DFT results

| Formula | System | Method | Remark | Result |
|---|---|---|---|---|
| adlayer of Cp on Si-terminated tetragonal MoSi2(112) | A = 1.65 nm² | r²SCAN+rVV10//rev-vdW-DF2 | not checked against measurements | mean formation energy per adsorbate (4.2 per nm², against CH4(g) and H2(g)) 6.05 eV; mean formation energy per adsorbate (4.8 per nm², against CH4(g) and H2(g)) 6.21 eV |
| overlayer of N(CH3)2 on Si-terminated NiSi2(111) | A = 1.15 nm² | RPBE//rev-vdW-DF2 | not checked against measurements | mean formation energy per adsorbate (6.1 per nm², against CH4(g), NH3(g) and H2(g)) 3.10 eV |
| an adlayer of CHC on Si/Ti-terminated C54-TiSi2(131) (axes a < b < c) | 1.11 nm² cell | rev-vdW-DF2 | not checked against measurements; the surface itself rearranges; at best metastable in rev-vdW-DF2 | mean formation energy per adsorbate (10.9 per nm², against CH4(g) and H2(g)) 3.79 eV |
| F adlayer on CsCl-type RuSi (110) with a mixed Ru–Si termination | A = 0.97 nm² | RPBE//rev-vdW-DF2 | not checked against measurements; the surface itself rearranges; may be far too high, as forms that rebuild the surface were set aside | mean formation energy per adsorbate (16.5 per nm², against F2(g)) -2.91 eV |
| an adlayer of C2H5 on Ru(10-11) | 0.93 nm² cell | optB88-vdW//rev-vdW-DF2 | - | mean formation energy per adsorbate (1.1 per nm², against CH4(g) and H2(g)) 0.61 eV; mean formation energy per adsorbate (2.2 per nm², against CH4(g) and H2(g)) 0.67 eV; mean formation energy per adsorbate (3.2 per nm², against CH4(g) and H2(g)) 0.69 eV; mean formation energy per adsorbate (4.3 per nm², against CH4(g) and H2(g)) 0.77 eV; mean formation energy per adsorbate (5.4 per nm², against CH4(g) and H2(g)) 0.87 eV; mean formation energy per adsorbate (6.5 per nm², against CH4(g) and H2(g)) 0.96 eV |
| adlayer of MoCp on Mo/N-terminated β-Mo2N(001) | A = 1.08 nm² | rev-vdW-DF2 | not checked against measurements | mean formation energy per adsorbate (0.9 per nm², against Mo(s), CH4(g) and H2(g)) 5.12 eV; mean formation energy per adsorbate (2.8 per nm², against Mo(s), CH4(g) and H2(g)) 4.76 eV; mean formation energy per adsorbate (3.7 per nm², against Mo(s), CH4(g) and H2(g)) 4.98 eV; mean formation energy per adsorbate (4.6 per nm², against Mo(s), CH4(g) and H2(g)) 5.30 eV |
| adsorbed CHC on the (211) surface of iridium | A = 1.09 nm² | RPBE//rev-vdW-DF2 | at best metastable in rev-vdW-DF2 | mean formation energy per adsorbate (10.1 per nm², against CH4(g) and H2(g)) 3.69 eV |
| OH on TiN(100) with mixed N/Ti termination | A = 1.07 nm² | optB88-vdW//rev-vdW-DF2 | not checked against measurements | mean formation energy per adsorbate (12.1 per nm², against H2O(g) and H2(g)) -0.99 eV |
| an adlayer of atomic Cl on Mo(321) | 1.11 nm² cell | r²SCAN+rVV10//rev-vdW-DF2 | - | mean formation energy per adsorbate (0.9 per nm², against Cl2(g)) -3.59 eV; mean formation energy per adsorbate (3.6 per nm², against Cl2(g)) -3.52 eV; mean formation energy per adsorbate (5.4 per nm², against Cl2(g)) -3.38 eV; mean formation energy per adsorbate (7.2 per nm², against Cl2(g)) -3.25 eV; mean formation energy per adsorbate (9.0 per nm², against Cl2(g)) -3.08 eV; mean formation energy per adsorbate (10.8 per nm², against Cl2(g)) -2.91 eV |
| an adlayer of Cp on Co/Si-terminated CoSi(100) | 1.56 nm² cell | r²SCAN+rVV10//rev-vdW-DF2 | not checked against measurements; the slab's lower magnetic state isn't used | mean formation energy per adsorbate (5.1 per nm², against CH4(g) and H2(g)) 6.66 eV |
| adlayer of iPr-amd on Ni/Si-terminated NiSi(010) (axes b < a < c) | 1.73 nm² cell, iPr-amd: N,N'-diisopropylacetamidinate | rev-vdW-DF2 | not checked against measurements | mean formation energy per adsorbate (0.6 per nm², against CH4(g), NH3(g) and H2(g)) 4.45 eV; mean formation energy per adsorbate (1.2 per nm², against CH4(g), NH3(g) and H2(g)) 4.58 eV; mean formation energy per adsorbate (1.7 per nm², against CH4(g), NH3(g) and H2(g)) 4.89 eV |
| SiH-covered Si-terminated MnP-type RhSi(011) (cell setting b < a < c) | A = 1.58 nm² | rev-vdW-DF2 | not checked against measurements | mean formation energy per adsorbate (0.6 per nm², against SiH4(g) and H2(g)) -0.63 eV; mean formation energy per adsorbate (2.5 per nm², against SiH4(g) and H2(g)) -0.78 eV; mean formation energy per adsorbate (5.1 per nm², against SiH4(g) and H2(g)) -0.76 eV; mean formation energy per adsorbate (7.6 per nm², against SiH4(g) and H2(g)) -0.71 eV; mean formation energy per adsorbate (10.1 per nm², against SiH4(g) and H2(g)) -0.56 eV; mean formation energy per adsorbate (12.6 per nm², against SiH4(g) and H2(g)) -0.40 eV |
| atomic fluorine adsorbed as a layer on Si-terminated TaSi2(10-12) | A = 1.53 nm² | r²SCAN+rVV10//rev-vdW-DF2 | not checked against measurements; the surface itself rearranges; lies above a mixture of thinner and denser layers in rev-vdW-DF2 | mean formation energy per adsorbate (7.9 per nm², against F2(g)) -4.13 eV |
| adlayer of tmm on Al-terminated RuAl(100) | 1.07 nm² cell, tmm: trimethylenemethane | RPBE//rev-vdW-DF2 | not checked against measurements; a forced packing, past saturation | mean formation energy per adsorbate (4.7 per nm², against CH4(g) and H2(g)) 5.25 eV; mean formation energy per adsorbate (5.6 per nm², against CH4(g) and H2(g)) 6.06 eV |
| atomic Co adsorbed on Co/Si-terminated CoSi2(110) | A = 1.21 nm² | optB88-vdW//rev-vdW-DF2 | not checked against measurements | mean formation energy per adsorbate (0.8 per nm², against Co(s)) -1.07 eV; mean formation energy per adsorbate (2.5 per nm², against Co(s)) -1.07 eV; mean formation energy per adsorbate (4.9 per nm², against Co(s)) -0.93 eV; mean formation energy per adsorbate (23.9 per nm², against Co(s)) 0.23 eV |
| adlayer of dmap on Al-terminated θ-CuAl2(001) | 1.83 nm² cell, dmap: 1-dimethylamino-2-propoxide | optB88-vdW//rev-vdW-DF2 | not checked against measurements | mean formation energy per adsorbate (0.5 per nm², against CH4(g), H2O(g), NH3(g) and H2(g)) 1.88 eV; mean formation energy per adsorbate (1.1 per nm², against CH4(g), H2O(g), NH3(g) and H2(g)) 1.95 eV; mean formation energy per adsorbate (1.6 per nm², against CH4(g), H2O(g), NH3(g) and H2(g)) 2.08 eV; mean formation energy per adsorbate (2.2 per nm², against CH4(g), H2O(g), NH3(g) and H2(g)) 2.19 eV; mean formation energy per adsorbate (2.7 per nm², against CH4(g), H2O(g), NH3(g) and H2(g)) 2.32 eV; mean formation energy per adsorbate (3.8 per nm², against CH4(g), H2O(g), NH3(g) and H2(g)) 2.68 eV |
| atomic carbon overlayer on the rhodium (111) surface | A = 1.01 nm² | optB88-vdW//rev-vdW-DF2 | a forced packing, past saturation | mean formation energy per adsorbate (13.9 per nm², against CH4(g) and H2(g)) 2.90 eV |
| CH3O on HfN(100) with mixed Hf/N termination | A = 1.03 nm² | rev-vdW-DF2 | not checked against measurements; lies above a mixture of thinner and denser layers in rev-vdW-DF2; the program warned about an electronic state | mean formation energy per adsorbate (2.9 per nm², against CH4(g), H2O(g) and H2(g)) -0.81 eV; mean formation energy per adsorbate (3.9 per nm², against CH4(g), H2O(g) and H2(g)) -0.81 eV; mean formation energy per adsorbate (5.8 per nm², against CH4(g), H2O(g) and H2(g)) -0.83 eV |
| an adlayer of atomic Cl on N-terminated ε-TaN(10-11) | 1.12 nm² cell | RPBE//rev-vdW-DF2 | not checked against measurements; the surface itself rearranges; at best metastable in rev-vdW-DF2; a forced packing, past saturation | mean formation energy per adsorbate (14.3 per nm², against Cl2(g)) -0.77 eV |
| an adlayer of NH on Si/Ti-terminated Ti5Si3(0001) | 1.44 nm² cell | optB88-vdW//rev-vdW-DF2 | not checked against measurements; its magnetic state may differ from rev-vdW-DF2's | mean formation energy per adsorbate (2.1 per nm², against NH3(g) and H2(g)) -1.93 eV; mean formation energy per adsorbate (4.2 per nm², against NH3(g) and H2(g)) -1.36 eV; mean formation energy per adsorbate (6.3 per nm², against NH3(g) and H2(g)) -1.10 eV; mean formation energy per adsorbate (8.3 per nm², against NH3(g) and H2(g)) -0.98 eV; mean formation energy per adsorbate (10.4 per nm², against NH3(g) and H2(g)) -0.82 eV |
| an adlayer of CH3C on Si-terminated IrSi(011) (axes b < a < c) | 1.57 nm² cell | rev-vdW-DF2 | not checked against measurements; the surface itself rearranges; at best metastable in rev-vdW-DF2 | mean formation energy per adsorbate (10.2 per nm², against CH4(g) and H2(g)) 2.82 eV |
| OH on CoAl(110) with mixed Al/Co termination | A = 0.91 nm² | optB88-vdW//rev-vdW-DF2 | not checked against measurements; the surface itself rearranges | mean formation energy per adsorbate (17.6 per nm², against H2O(g) and H2(g)) -0.83 eV |
| adlayer of TiCp on Al-terminated γ-TiAl(110) | A = 1.83 nm² | RPBE//rev-vdW-DF2 | not checked against measurements; the program warned about an electronic state | mean formation energy per adsorbate (0.5 per nm², against Ti(s), CH4(g) and H2(g)) 4.83 eV; mean formation energy per adsorbate (1.1 per nm², against Ti(s), CH4(g) and H2(g)) 4.86 eV; mean formation energy per adsorbate (1.6 per nm², against Ti(s), CH4(g) and H2(g)) 4.96 eV; mean formation energy per adsorbate (2.2 per nm², against Ti(s), CH4(g) and H2(g)) 5.00 eV; mean formation energy per adsorbate (3.3 per nm², against Ti(s), CH4(g) and H2(g)) 5.40 eV; mean formation energy per adsorbate (3.8 per nm², against Ti(s), CH4(g) and H2(g)) 5.58 eV |
| overlayer of (CH3)3CN on Si-terminated Mo3Si(110) | A = 1.35 nm² | rev-vdW-DF2 | not checked against measurements | mean formation energy per adsorbate (0.7 per nm², against CH4(g), NH3(g) and H2(g)) 1.81 eV; mean formation energy per adsorbate (1.5 per nm², against CH4(g), NH3(g) and H2(g)) 1.80 eV; mean formation energy per adsorbate (2.2 per nm², against CH4(g), NH3(g) and H2(g)) 1.80 eV; mean formation energy per adsorbate (3.0 per nm², against CH4(g), NH3(g) and H2(g)) 1.95 eV; mean formation energy per adsorbate (3.7 per nm², against CH4(g), NH3(g) and H2(g)) 2.42 eV |